DFT results

Crystal & Symmetry & System & Method & Remark & Result \\
\hline
α-quartz SiO2(0001) with 9.7 geminal silanols per nm² & - & C atom (in CH2O; bonded to 2 H and O, and to O of the surface) of reacted HCHO (turned into CH3O2 (with OH from the slab, on Si)), coverage 0.70 per nm² & PBEsol ΔSCF on r2SCAN+rVV10 geometries & its lab check passed, but had no case like this; other products may be lower & core-level C 1s binding energy (from the vacuum level of the adsorbate-free surface, calibrated to one measured line) 293.72 eV \\
dissociative electron attachment to gas-phase SnF(NH$_2$)$_2$ forming NH$_2$⁻ and SnF(NH$_2$) & - & - & ωB97M-V//ωB97X-D3(BJ) & not checked against measurements & thermochemical threshold energy at 0 K 0.44 eV \\
Cl/Si(111) (initially one Cl atop each surface Si) with 5.2 × 10¹⁴ cm⁻² of the Cl replaced by F & - & recoil ejection of F from the surface, F recoil perpendicular to and away from the surface, site 0.45 Å below the outermost atom, 1 F–Si surface bond, cell area 1.15 nm², 0 K & r2SCAN molecular dynamics & this method missed its lab check on differences between elements' cohesive energies; from the kinematics of one elastic head-on hit from behind, so not a sputtering threshold & minimum He ion energy to give the threshold recoil 11.6 eV; minimum Ne ion energy to give the threshold recoil 6.65 eV; minimum Ar ion energy to give the threshold recoil 7.61 eV; minimum Kr ion energy to give the threshold recoil 11.0 eV; minimum Xe ion energy to give the threshold recoil 15.0 eV; minimum electron energy to give the threshold recoil 54.6 keV \\
a Si dangling bond (backed by three O) with P in place of the Si near the interface of SiO2 on Si(001) & - & 3.1 Å into the amorphous SiO2 from interface 1 & HSE06 & one site in one model; shallow levels aren't counted & stable charge across the gap of Si 0.00 e \\
β-Si$_3$N$_4$(0001) functionalized with NH$_2$ at 6.0/nm² and NH at 6.0/nm² & - & band of the symmetric N-C stretch of CH3 bonded to N (mixed with the rock of CH3 bonded to N; 3 modes per cell) at the reacting site after the step N-H* + Hf(NMe2)4 → N-Hf(NMe2)3* + HNMe2, A$_{cell}$ = 1.5 nm² & r2SCAN+rVV10 & such values missed their lab check in r2SCAN+rVV10; the product may have lower forms & harmonic wavenumber of the band's lowest mode 962 cm-1; harmonic wavenumber of the band's highest mode 997 cm-1 \\
4H-SiC & P63mc & interstitial Si, 4H polytype, charge -2, on the Si site with 4 C at 1.88 to 1.89 Å, atom: Si with 2 C at 1.83 to 1.90 Å and 4 Si at 2.03 to 2.56 Å, part of the defect & r2SCAN ΔSCF & such values missed their lab check; the frozen core may make Si's shifts 10 to 20% too large & core-level Si 2p binding-energy shift (relative to the mean over Si's sites in the perfect crystal) -3.17 eV; initial-state part of the Si 2p shift (relative to the mean over Si's sites in the perfect crystal) -2.64 eV; final-state (screening) part of the Si 2p shift (relative to the mean over Si's sites in the perfect crystal) -0.53 eV \\
initially bare Al(111), after adsorbing 10.9 Cl per nm² & - & reaction Cl(g) → Cl(surface), 0.83 nm² cell & rev-vdW-DF2//r2SCAN+rVV10 & r2SCAN+rVV10 missed its lab check; a rebuilt layer, which a real surface needn't reach & mean reaction energy (from zero up to this coverage) -3.62 eV \\
isolated Zr adatom on an unsupported 1T-ZrS$_2$ monolayer & - & - & r2SCAN+rVV10 with spin–orbit coupling & such values missed their lab check & transition level above valence band (+2/+1) 0.64 eV; transition level below conduction band (+2/+1) 0.86 eV; transition level relative to the vacuum level (+2/+1) -6.12 eV; transition level above valence band (+1/0) 1.06 eV; transition level below conduction band (+1/0) 0.44 eV; transition level relative to the vacuum level (+1/0) -5.70 eV \\
amorphous InGaZnO$_4$ quenched at 3 K/ps & - & O atom (bonded to 2 In, 1 Ga and 1 Zn; 2.86 Å from the defect) at interstitial H (charge -1; as H on metal; nearest metals In at 1.9 Å, In at 2.0 Å, Ga at 2.7 Å, Ga at 2.8 Å and Zn at 3.0 Å) & r²SCAN & not checked against measurements; a learned potential made the glass; usually not the lowest form at this charge; without the cell's charged background, about 0.2 eV higher per unit of positive charge; with the core hole its sign may differ & initial-state O 1s binding-energy shift (relative to its element's mean in the defect-free film) -0.16 eV; initial-state O 1s binding-energy shift (relative to the same atom without the defect) -0.22 eV \\
an isolated pair of neutral Cs and Pt atoms & - & lowest electronic state found, relative to the separate atoms & scalar-relativistic CCSD(T) & not checked against measurements; less sure, as one determinant describes the pair poorly & interaction energy (0.8 Å apart) 888.7 eV; interaction energy (0.9 Å apart) 555.5 eV \\
amorphous In-Ga oxide (In:Ga = 1:2) & - & In atom (bonded to 5 O; 3.44 Å from the defect) at an O vacancy (charge +2; the missing O was bonded to 1 In and 2 Ga; nearest metals In at 1.9 Å, Ga at 2.0 Å, Ga at 2.1 Å, In at 3.3 Å and In at 3.4 Å) & r²SCAN & such values missed their lab check, which had only other elements; a learned potential made the glass; includes a lasting rearrangement of the glass & quadrupole coupling C_Q of ¹¹⁵In -212 MHz; field-gradient asymmetry η 0.74 \\
metathesis reaction InF3 + SiH2Cl2 → InClF2 + SiH2ClF in the gas phase & - & - & ωB97X-D3(BJ) & - & In-F distance (reacting bond in the first reactant) 1.92 Å; In-F Mayer bond order (reacting bond in the first reactant) 0.91; Hirshfeld charge on the In in the first reactant 0.99 e; Si-Cl distance (reacting bond in the second reactant) 2.04 Å; Si-Cl Mayer bond order (reacting bond in the second reactant) 1.18; Hirshfeld charge on the Si in the second reactant 0.35 e \\